Computed values

r2SCAN run on LiNbO3-type LiTaO3, Cu in an interstitial position (Cu_i) (remark: the guest may have taken a host atom's site; this charge state isn't settled) finished: distance from the Cu atom to its nearest neighbour, O (charge +5) = 1.91 Å